DFT results

| Compound | Space group | Case | Theory | Remark | Result |
|---|---|---|---|---|---|
| MoOBr2 | C2/m | under 6 GPa pressure | PBEsol+DMFT | - | largest persistent d-electron local moment in the paramagnet 0.211 μ_B; maximum equal-time d-shell moment 1.712 μ_B; quasiparticle mass renormalization 1.238 |
| CaHfN2 | P4/nmm | - | MS2 | - | theoretical bandgap 1.93 eV |
| InAl2Sb3 | Imm2 | strained +0.75% in shear between [010] and [100] | GGA-PBEsol | - | directional harmonic mean hole mass ⟨1/m_h*⟩⁻¹ 0.127 mₑ; energy difference ΔE with respect to the unstrained lattice 0.096 meV/atom; shear stress 0.133 GPa |
| Ba2Ni3O5 | Immm | keeping the Ba2Cu3O5 lattice | r²SCAN | doubtful: two programs disagree under PBEsol | magnetic moment 0.41 μB per atom |
| CdRuNi2C | P4/mmm | ε = +4.5% along [100], all other strain components zero | r²SCAN | doubtful | energy difference ΔE with respect to the unstrained lattice 22.08 meV/atom |
| ScIrCoGe | F-43m | under 15 GPa pressure | GGA-PBEsol | - | magnetic moment 0.25 μB per atom |
| Al6Pb5 | R-3c | - | r²SCAN | - | G_VRH 24.76 GPa; VRH Young's modulus 62.61 GPa; C11 75.84 GPa; C12 23.77 GPa; C13 27.02 GPa; C33 93.51 GPa |
| MnCdS2 | P-4m2 | - | r²SCAN | not the ground state | maximum atom-resolved spin moment 4.453 μ_B |